Mg2RuSi2 (Immm, No. 71)
functional: r2SCAN
magnetic moment per atom: 0.00 μB per atom

LaMg2Bi2 (P-3m1, No. 164)
functional: r2SCAN+rVV10
magnetic moment per atom: 0.00 μB per atom

double perovskite Sr2AlSbO6
functional: r2SCAN
magnetic moment per atom: 0.00 μB per atom

LaAgZnAs2 (P2/m, No. 10)
functional: r2SCAN+rVV10
magnetic moment per atom: 0.00 μB per atom

Ca3Sn2O7 (Cmc2_1, No. 36)
functional: HSE06
magnetic moment per atom: 0.00 μB per atom

ordered Ta1.5Nb0.5Se (P4mm, No. 99)
functional: vdW-DF-cx
magnetic moment per atom: 0.00 μB per atom

wurtzstannite Cu2ZnSiSe4
functional: HSE06
magnetic moment per atom: 0.00 μB per atom

Mg2Ge2As3P (C2, No. 5)
functional: r2SCAN
magnetic moment per atom: 0.00 μB per atom

BaGdMo2N5 (P4/mmm, No. 123)
functional: r2SCAN
remark: the magnetic order is undecided
magnetic moment per atom: 0.72 μB per atom

CaMgPb (Pnma, No. 62)
functional: r2SCAN+rVV10
magnetic moment per atom: 0.00 μB per atom

CuMnO3F (C2/m, No. 12)
functional: r2SCAN+U+rVV10
magnetic moment per atom: 0.50 μB per atom

Sr5As2P6 (C2/m, No. 12)
functional: r2SCAN+rVV10
magnetic moment per atom: 0.00 μB per atom

BaPdBi (P-6m2, No. 187)
functional: r2SCAN
magnetic moment per atom: 0.00 μB per atom

GaAl2P3 (P3m1, No. 156)
functional: r2SCAN+rVV10
magnetic moment per atom: 0.00 μB per atom

Ca3V2O8 (Cmce, No. 64)
functional: HSE06
magnetic moment per atom: 0.00 μB per atom

Ba2Ti6O11N2 (Cm, No. 8)
functional: r2SCANh
magnetic moment per atom: 0.00 μB per atom

NaNbN2 (R-3m, No. 166)
functional: r2SCAN
magnetic moment per atom: 0.00 μB per atom

Fe3Mo5N8 (C2/m, No. 12)
functional: r2SCAN
magnetic moment per atom: 0.00 μB per atom

La2Te5 (Cmcm, No. 63)
functional: r2SCAN+rVV10
magnetic moment per atom: 0.00 μB per atom

NaGeSbTe3 (P3m1, No. 156)
functional: r2SCAN
magnetic moment per atom: 0.00 μB per atom

CaZn2P2 (P-3m1, No. 164)
functional: HSE06
magnetic moment per atom: 0.00 μB per atom

Tb2Ni3B6 (Cmmm)
functional: r2SCAN
remark: 4f moments left out; the magnetic order is undecided
magnetic moment per atom: 0.05 μB per atom

BeCdGe2P4 (I-4, No. 82)
functional: r2SCAN+rVV10
magnetic moment per atom: 0.00 μB per atom

Mn3Zn11 (Cmmm, No. 65)
functional: r2SCAN
magnetic moment per atom: 0.00 μB per atom

YNbSi (P4/nmm, No. 129)
functional: PBEsol
remark: the magnetic order is undecided
magnetic moment per atom: 0.17 μB per atom

Tl3AuO6 (P-1, No. 2)
functional: r2SCANh
magnetic moment per atom: 0.00 μB per atom

TiMnFe4 (P3m1, No. 156)
functional: r2SCAN
magnetic moment per atom: 1.97 μB per atom

Ta2Be3Zn (R-3m)
functional: r2SCAN+rVV10
magnetic moment per atom: 0.00 μB per atom

Nd3NiTe (P2_1/m, No. 11)
functional: r2SCAN
remark: 4f moments left out
magnetic moment per atom: 0.00 μB per atom

Sc2Cu3Al5 (Cmc2_1, No. 36)
functional: r2SCAN
magnetic moment per atom: 0.00 μB per atom

Mn6Co5Ga (Cmmm)
functional: r2SCAN
magnetic moment per atom: 2.26 μB per atom

Sc7Rh2Se2 (Imm2)
functional: r2SCAN
magnetic moment per atom: 0.00 μB per atom